crystal  symmetry  case  method  remark  electron affinity [eV]
Sn5S6(110) slab  C2/m, monoclinic  thickness t = 11.8 Å  PBEsol  doubtful: the cells may differ in a second way, such as a distortion that only some of them made, so their differences needn't come from the stated change  4.51
NaBH4(001) slab  P42/nmc, tetragonal  thickness t = 11.6 Å  WC  -  0.93
La2Ti2O7  -  thin (110)-oriented layer, thickness t ≈ 12 Å (ordered-cell indices)  PBEsol  -  2.13
CdAs2(001) slab  P41212, tetragonal  thickness t = 15.4 Å  WC  -  3.45